DFT results

InGaSeS, sheet / PBEsol+D3 (remark: doubtful: it includes the strain energy of another functional's geometry) / alloy formation energy referenced to the corresponding InGaS2 and InGaSe2 sheets: 3.269 meV atom⁻¹